DFT results

1. tetragonal AuCdCuSiTe4 [I-4, no. 82]: HSE06+D3 magnetic moment 0.00 μB per atom